An N atom (in C5H16NSi, which has no bond to the surface; bonded to H, 2 C and Si; donating an H bond to O) of reacted SiMe3(NMe2) (turned into C5H16NSi (with H from the slab, with no bond to the surface)) on α-quartz SiO2(10-10) surface with vicinal silanols at 7.6 per square nanometre (adsorbed at an areal density of 0.76/nm²) was studied in PBEsol ΔSCF on r2SCAN+rVV10 geometries (remark: its lab check passed, but had no case like this; other products may be lower), where its N 1s binding energy (referenced to the vacuum level of the adsorbate-free surface, calibrated to one measured line) equals 406.32 eV.

An N atom (bonded to 2 H and N, and to Al of the surface; donating an H bond to N; one of 2 alike) of intact adsorbed N2H4 on clean AlN(10-10) surface (adsorbed at an areal density of 1.08/nm²) was studied in HSE06 ΔSCF on r2SCAN+rVV10 geometries (remark: its lab check passed, but had no case like this), where its N 1s binding energy (referenced to the vacuum level of the adsorbate-free surface, calibrated to one measured line) equals 406.64 eV and its N 1s BE shift from the substrate signal equals 5.51 eV.

Within r2SCAN ΔSCF on r2SCAN+rVV10 geometries, an N atom (bonded to C and W, and to Si of the surface) of intact adsorbed W(NtBu)2(NMe2)2 on bare NiSi(010), in the setting Pnma, whose b is the shortest axis (coverage 0.44 per nm²) (remark: its lab check passed, but had no case like this; the thin slab distorts; the surface is metastable, as it has a lower form; partly dissociated, with a bond stretched by over 18%) is found to have a BE(N 1s) relative to the Fermi edge with single-line experimental calibration of 397.42 eV.

Within r2SCAN ΔSCF on r2SCAN+rVV10 geometries, an N atom (bonded to O, and to Ta of the surface) of intact adsorbed NO on clean, distorted cubic TaN(100) surface (adsorbed at an areal density of 0.65/nm²) (remark: its lab check passed, but had no case like this; the thin slab distorts; the surface is metastable, as it has a lower form; the slab is probably too thin, so it may be 0.4 eV off; a bond of the surface opens) is found to have a BE(N 1s) relative to the Fermi edge with single-line experimental calibration of 397.62 eV, a N 1s BE shift from the substrate signal of -0.80 eV, an initial-state part of BE(N 1s) − BE(substrate N 1s) of -0.86 eV and a final-state term of ΔEB(N 1s) relative to the substrate peak of 0.06 eV.

An N atom (in C3H9NOZr; bonded to 2 C and Zr) of the adsorbed product of the step (O)2Zr(NEtMe)2* + H2O → (O)2Zr(NEtMe)(OH)* + HNEtMe (earlier: Zr(NEtMe)4 binds at O-H and loses NEtMe as HNEtMe, then the grafted group loses NEtMe as HNEtMe to another O-H) on hydroxylated (-111) face of monoclinic-phase ZrO2 bearing 4.5 bridging OH groups per square nanometer (adsorbed at an areal density of 0.75/nm²) was studied in r2SCAN ΔSCF on r2SCAN+rVV10 geometries (remark: its lab check passed, but had no case like this; the product may have lower forms), where its N 1s binding energy (referenced to the vacuum level of the adsorbate-free surface, calibrated to one measured line) equals 402.20 eV.

A surface N atom (bonded to 5 Ti, and to Si of the adsorbate; 0.2 Å above the adsorbate-free surface's top heavy atom) beside reacted SiH3Cl (split into SiH3 (on N and Ti) and Cl (on Ti)) on clean TiN(100) surface (adsorbed at an areal density of 0.86/nm²) was studied in RPBE ΔSCF on r2SCAN+rVV10 geometries (remark: its lab check passed, but had no case like this; other products may be lower), where its BE(N 1s) relative to the Fermi edge with single-line experimental calibration equals 397.58 eV and its N 1s BE shift from the substrate signal equals 0.36 eV.

An N atom (bonded to 2 C and Mo) of intact adsorbed Mo(NtBu)2(NMe2)2 on amorphous Al2O3 with 7.2 OH groups/nm² (adsorbed at an areal density of 0.45/nm²) was studied in HSE06 ΔSCF on r2SCAN+rVV10 geometries (remark: its lab check passed, but had no case like this; one small patch, and a learned potential made the glass; the surface is metastable, as it has a lower form; at best metastable, as a reacted form is lower; a bond of the surface opens), where its N 1s binding energy (referenced to the vacuum level of the adsorbate-free surface, calibrated to one measured line) equals 403.69 eV.

Within PBEsol ΔSCF on r2SCAN+rVV10 geometries, an N atom (in C6H14N; bonded to 2 C, and to Ge of the surface) of the adsorbed product of the step Ge-H* + SiH3(NiPr2) → Ge-NiPr2* + SiH4 on Ge(100)-(2×1), with one H on each dimer atom (coverage 0.78 per nm²) (remark: the product may have lower forms) is found to have a N 1s binding energy (referenced to the vacuum level of the adsorbate-free surface, calibrated to one measured line) of 402.22 eV.

An N atom (in C8H25N4Ti; bonded to H, 2 C and Ti; donating an H bond to O) of reacted Ti(NMe2)4 (turned into C8H25N4Ti (with H from the slab, on O)) on anatase TiO2(001) hydroxylated to 4.7 terminal OH groups/nm² (adsorbed at an areal density of 0.78/nm²) was studied in r2SCAN ΔSCF on r2SCAN+rVV10 geometries (remark: its lab check passed, but had no case like this; the real surface's full reconstruction is left out; other products may be lower), where its N 1s binding energy (referenced to the vacuum level of the adsorbate-free surface, calibrated to one measured line) equals 405.59 eV.

Within HSE06 ΔSCF on r2SCAN+rVV10 geometries, a surface N atom (bonded to 2 H and 2 Si; donating 2 H bonds to N; 1.4 Å below the adsorbate-free surface's top heavy atom) beside the adsorbed product of the step N-H* + TaCl5 → N-TaCl4* + HCl on NH2- and NH-covered beta-phase Si3N4(0001) (6.0 and 6.0 per nm², respectively) (adsorbed at an areal density of 0.67/nm²) (remark: its lab check passed, but had no case like this; the product may have lower forms) is found to have a N 1s binding energy (referenced to the vacuum level of the adsorbate-free surface, calibrated to one measured line) of 403.06 eV and a N 1s BE shift from the substrate signal of 2.63 eV.

An N atom (in C9H24N3Zr; bonded to 2 C and Zr; one of 2 alike) of reacted Zr(NEtMe)4 (split into C9H24N3Zr (on Mo and O) and C3H8N (on Mo)) on Mo(110) surface with a 1/2 ML (2×1) oxygen overlayer in threefold sites (adsorbed at an areal density of 0.55/nm²) was studied in RPBE ΔSCF on r2SCAN+rVV10 geometries (remark: its lab check passed, but had no case like this; other products may be lower), where its BE(N 1s) relative to the Fermi edge with single-line experimental calibration equals 397.61 eV.

Within r2SCAN ΔSCF on r2SCAN+rVV10 geometries, an N atom (in C4H12N2Zr; bonded to 2 C and Zr) of the adsorbed product of the step O-H* + O-Zr(NMe2)3* → (O)2Zr(NMe2)2* + HNMe2 (earlier: Zr(NMe2)4 binds at O-H and loses NMe2 as HNMe2) on hydroxylated monoclinic HfO2(-111) surface (2.3 terminal OH/nm², 2.3 bridging OH/nm²) (adsorbed at an areal density of 0.76/nm²) (remark: its lab check passed, but had no case like this; the product may have lower forms) is found to have a N 1s binding energy (referenced to the vacuum level of the adsorbate-free surface, calibrated to one measured line) of 402.61 eV.